Au2Ge2BiSb (space group Pm), uniaxial strain ε = +0.5% along [001] | r²SCAN+SOC | volume: 23.0 Å³ per atom